Calculated properties

- amorphous oxide of In and Zn in the atomic ratio 2:1, Zn atom (bonded to 5 O; 2.85 Å from the defect) at interstitial H (charge -1; as H on metal; nearest metals Zn at 1.9 Å, In at 2.0 Å, Zn at 2.1 Å, Zn at 2.8 Å and In at 3.3 Å): HSE06 on r2SCAN geometries (remark: such values missed their lab check; a learned potential made the glass; usually not the lowest form at this charge) ⁶⁷Zn NQCC (C_Q) -24.3 MHz
- amorphous InGaZnO_x (In/Ga/Zn molar ratio 2/3/1), Zn atom (with a share of the trapped electrons; neighbours O at 1.92, 1.93 and 1.98 Å; nearest metal Ga at 2.32 Å; 4.32 Å from the defect) at interstitial H (charge -1; as a hydroxyl; nearest metals In at 2.6 Å, Ga at 2.8 Å, In at 2.9 Å, Ga at 3.0 Å and In at 3.1 Å): HSE06 on r2SCAN geometries (remark: such values missed their lab check; a learned potential made the glass; metals trap two of the electrons, and in HSE06 such forms are almost never as stable as charge +1; includes a lasting rearrangement of the glass; the sign means little, as η is near 1) ⁶⁷Zn NQCC (C_Q) -9.8 MHz, quadrupole asymmetry parameter η 0.96
- amorphous InGaZnO_x (In/Ga/Zn molar ratio 2/1/1), Zn atom (bonded to 4 O; 3.72 Å from the defect) at an O vacancy holding one H (charge -1; as H on metal; the missing O was bonded to 1 Ga and 2 Zn; nearest metals Zn at 1.6 Å, Ga at 1.6 Å, Zn at 2.6 Å, Zn at 2.7 Å and Zn at 3.4 Å): LAK on r2SCAN geometries (remark: such values missed their lab check; a learned potential made the glass; it may ionize in a larger cell; metals trap two of the electrons, and in HSE06 such forms are almost never as stable as charge +1) ⁶⁷Zn NQCC (C_Q) 17.9 MHz
- amorphous oxide of Ga and Zn in the atomic ratio 1:2, Zn atom (bonded to 4 O; 3.31 Å from the defect) at interstitial H (charge +1; as a hydroxyl; nearest metals Ga at 2.5 Å, Zn at 2.5 Å, Zn at 2.8 Å, Ga at 3.0 Å and Zn at 3.3 Å): r²SCAN (remark: such values missed their lab check; a learned potential made the glass; includes a lasting rearrangement of the glass) ⁶⁷Zn NQCC (C_Q) -10.6 MHz, quadrupole asymmetry parameter η 0.12
- amorphous InGaZnO_x (In/Ga/Zn molar ratio 4/1/1), Zn atom (bonded to 5 O; 3.77 Å from the defect) at an O vacancy with one H 2.6 Å away (charge -1; as H on metal; the missing O was bonded to 3 In and 1 Zn; the metals nearest to the vacant site are Ga at 1.7 Å, In at 1.7 Å, In at 2.5 Å, In at 2.9 Å and Zn at 3.2 Å): HSE06 on r2SCAN geometries (remark: such values missed their lab check; a learned potential made the glass; metals trap two of the electrons, and in HSE06 such forms are almost never as stable as charge +1) ⁶⁷Zn NQCC (C_Q) 14.9 MHz
- amorphous Ga-Zn oxide (Ga:Zn = 1:5), Zn atom (bonded to 4 O at 1.95 to 2.05 Å), defect-free, quenched sample 5: HSE06 on r2SCAN geometries (remark: such values missed their lab check; a learned potential made the glass) ⁶⁷Zn NQCC (C_Q) 22.8 MHz
- amorphous oxide of In and Zn in the atomic ratio 1:2, Zn atom (bonded to 3 O and 1 H; to 4 O without the defect; 1.82 Å from the defect) at an O vacancy holding one H (charge +1; as H on metal; the missing O was bonded to 4 Zn; nearest metals Zn at 1.8 Å, Zn at 1.8 Å, Zn at 2.0 Å, Zn at 2.4 Å and Zn at 3.1 Å): LAK on r2SCAN geometries (remark: such values missed their lab check; a learned potential made the glass) ⁶⁷Zn NQCC (C_Q) 21.8 MHz
- amorphous InGaZnO_x (In/Ga/Zn molar ratio 1/1/4), Zn atom (bonded to 4 O and 1 H; to 4 O without the defect; 1.70 Å from the defect) at an O vacancy with one H 4.2 Å away (charge -1; as H on metal; the missing O was bonded to 4 Zn; the metals nearest to the vacant site are Zn at 1.5 Å, Zn at 1.7 Å, In at 2.1 Å, Zn at 2.7 Å and Zn at 3.3 Å): LAK on r2SCAN geometries (remark: such values missed their lab check; a learned potential made the glass; it may ionize in a larger cell; metals trap two of the electrons, and in HSE06 such forms are almost never as stable as charge +1) ⁶⁷Zn NQCC (C_Q) 8.7 MHz
- amorphous InGaZnO_x (In/Ga/Zn molar ratio 1/3/2), Zn atom (bonded to 4 O; 3.38 Å from the defect) at interstitial H (charge -1; as a hydroxyl; nearest metals Ga at 2.4 Å, Ga at 2.7 Å, Ga at 2.7 Å, In at 2.7 Å and In at 2.8 Å): LAK on r2SCAN geometries (remark: such values missed their lab check; a learned potential made the glass; metals trap two of the electrons, and in HSE06 such forms are almost never as stable as charge +1; the sign means little, as η is near 1) ⁶⁷Zn NQCC (C_Q) 17.3 MHz
- amorphous InGaZnO₄ generated with a cooling rate of 3 K/ps, Zn atom (bonded to 4 O; 2.47 Å from the defect) at interstitial H (charge -1; as H on metal; nearest metals In at 1.8 Å, Zn at 2.5 Å, Ga at 2.9 Å, In at 3.1 Å and Ga at 3.1 Å): HSE06 on r2SCAN geometries (remark: such values missed their lab check; a learned potential made the glass; usually not the lowest form at this charge; includes a lasting rearrangement of the glass; the sign means little, as η is near 1) ⁶⁷Zn NQCC (C_Q) 24.1 MHz
- amorphous oxide of Ga and Zn in the atomic ratio 1:1, Zn atom (bonded to 4 O at 1.92 to 2.08 Å), defect-free, quenched sample 6: r²SCAN (remark: such values missed their lab check; a learned potential made the glass) ⁶⁷Zn NQCC (C_Q) -15.4 MHz, quadrupole asymmetry parameter η 0.88
- amorphous oxide of In and Zn in the atomic ratio 1:5, Zn atom (bonded to 4 O; 3.33 Å from the defect) at an O vacancy (charge 0; the missing O was bonded to 4 Zn; nearest metals Zn at 1.7 Å, Zn at 1.8 Å, Zn at 1.9 Å, Zn at 2.1 Å and Zn at 3.2 Å): LAK on r2SCAN geometries (remark: such values missed their lab check; a learned potential made the glass; it may ionize in a larger cell) ⁶⁷Zn NQCC (C_Q) 34.3 MHz
- amorphous Ga-Zn oxide (Ga:Zn = 2:1), Zn atom (bonded to 4 O; 3.48 Å from the defect) at an O vacancy holding one H (charge +1; as H on metal; the missing O was bonded to 2 Ga and 1 Zn; nearest metals Ga at 1.6 Å, Zn at 1.9 Å, Ga at 2.1 Å, Zn at 3.4 Å and Zn at 3.7 Å): HSE06 on r2SCAN geometries (remark: such values missed their lab check; a learned potential made the glass) ⁶⁷Zn NQCC (C_Q) 36.7 MHz
- amorphous In-Ga-Zn oxide (In:Ga:Zn = 5:1:3), Zn atom (bonded to 5 O; 3.66 Å from the defect) at an O vacancy holding one H (charge +1; as H on metal; the missing O was bonded to 1 In, 1 Ga and 1 Zn; nearest metals Ga at 1.7 Å, Zn at 1.8 Å, In at 2.3 Å, Zn at 3.4 Å and In at 3.5 Å): r²SCAN (remark: such values missed their lab check; a learned potential made the glass) ⁶⁷Zn NQCC (C_Q) 20.6 MHz, quadrupole asymmetry parameter η 0.71
- amorphous In-Ga-Zn oxide (In:Ga:Zn = 5:1:6), Zn atom (bonded to 5 O at 1.98 to 2.16 Å), defect-free, quenched sample 7: r²SCAN (remark: such values missed their lab check; a learned potential made the glass) ⁶⁷Zn NQCC (C_Q) 19.5 MHz, quadrupole asymmetry parameter η 0.68
- amorphous InGaZnO_x (In/Ga/Zn molar ratio 1/3/6), Zn atom (bonded to 3 O; to 4 O without the defect; 2.23 Å from the defect) at an O vacancy (charge +2; the missing O was bonded to 1 Ga and 3 Zn; nearest metals Zn at 2.2 Å, Ga at 2.3 Å, Zn at 2.5 Å, Zn at 2.6 Å and Ga at 3.1 Å): HSE06 on r2SCAN geometries (remark: such values missed their lab check; a learned potential made the glass; includes a lasting rearrangement of the glass) ⁶⁷Zn NQCC (C_Q) 49.6 MHz
- amorphous InGaZnO_x (In/Ga/Zn molar ratio 2/1/3), Zn atom (bonded to 4 O; 3.72 Å from the defect) at interstitial H (charge +1; as a hydroxyl; nearest metals Zn at 2.2 Å, Zn at 2.4 Å, Zn at 2.4 Å, Zn at 2.5 Å and Zn at 3.2 Å): HSE06 on r2SCAN geometries (remark: such values missed their lab check; a learned potential made the glass; includes a lasting rearrangement of the glass) ⁶⁷Zn NQCC (C_Q) 22.6 MHz
- amorphous In-Zn oxide (In:Zn = 1:3), Zn atom (neighbours O at 1.88, 1.89 and 1.90 Å; nearest metal Zn at 2.74 Å; 2.22 Å from the defect) at an O vacancy (charge +2; the missing O was bonded to 1 In and 3 Zn; nearest metals Zn at 2.2 Å, Zn at 2.2 Å, In at 2.6 Å, Zn at 2.6 Å and Zn at 3.5 Å): HSE06 on r2SCAN geometries (remark: such values missed their lab check; a learned potential made the glass) ⁶⁷Zn NQCC (C_Q) 54.9 MHz, quadrupole asymmetry parameter η 0.12
- amorphous InGaZnO_x (In/Ga/Zn molar ratio 3/1/1), Zn atom (bonded to 4 O at 2.00 to 2.07 Å), defect-free, quenched sample 5: r²SCAN (remark: such values missed their lab check; a learned potential made the glass) ⁶⁷Zn NQCC (C_Q) 9.2 MHz, quadrupole asymmetry parameter η 0.49
- amorphous InGaZnO_x (In/Ga/Zn molar ratio 3/1/2), Zn atom (bonded to 5 O; to 4 O without the defect; 2.78 Å from the defect) at interstitial H (charge -1; as a hydroxyl; nearest metals Ga at 2.6 Å, In at 2.7 Å, In at 2.7 Å, Zn at 2.8 Å and Zn at 2.8 Å): HSE06 on r2SCAN geometries (remark: such values missed their lab check; a learned potential made the glass; metals trap two of the electrons, and in HSE06 such forms are almost never as stable as charge +1; includes a lasting rearrangement of the glass) ⁶⁷Zn NQCC (C_Q) 10.8 MHz
- amorphous In-Zn oxide (In:Zn = 1:1), Zn atom (bonded to 4 O at 1.94 to 2.03 Å), defect-free, quenched sample 6: HSE06 on r2SCAN geometries (remark: such values missed their lab check; a learned potential made the glass) ⁶⁷Zn NQCC (C_Q) 13.7 MHz
- amorphous In-Ga-Zn oxide (In:Ga:Zn = 2:1:2), Zn atom (bonded to 5 O; 3.52 Å from the defect) at interstitial H (charge +1; as a hydroxyl; nearest metals Ga at 2.4 Å, Zn at 2.4 Å, Ga at 2.9 Å, Zn at 3.0 Å and In at 3.3 Å): HSE06 on r2SCAN geometries (remark: such values missed their lab check; a learned potential made the glass) ⁶⁷Zn NQCC (C_Q) -14.7 MHz
- amorphous oxide of Ga and Zn in the atomic ratio 5:1, Zn atom (bonded to 5 O; 3.17 Å from the defect) at an O vacancy holding one H (charge -1; as H on metal; the missing O was bonded to 3 Ga; nearest metals Ga at 1.6 Å, Ga at 2.1 Å, Ga at 2.2 Å, Zn at 3.2 Å and Ga at 3.6 Å): r²SCAN (remark: such values missed their lab check; a learned potential made the glass; metals trap two of the electrons) ⁶⁷Zn NQCC (C_Q) 26.5 MHz, quadrupole asymmetry parameter η 0.81
- amorphous In-Ga-Zn oxide (In:Ga:Zn = 1:4:1), Zn atom (bonded to 4 O at 1.91 to 2.11 Å), defect-free, quenched sample 8: r²SCAN (remark: such values missed their lab check; a learned potential made the glass) ⁶⁷Zn NQCC (C_Q) -23.9 MHz, quadrupole asymmetry parameter η 0.62
- amorphous InGaZnO_x (In/Ga/Zn molar ratio 1/2/1), Zn atom (bonded to 4 O; 3.66 Å from the defect) at interstitial H (charge +1; as a hydroxyl; nearest metals Ga at 2.5 Å, Zn at 2.5 Å, Zn at 2.6 Å, In at 2.8 Å and Ga at 3.0 Å): HSE06 on r2SCAN geometries (remark: such values missed their lab check; a learned potential made the glass) ⁶⁷Zn NQCC (C_Q) 12.1 MHz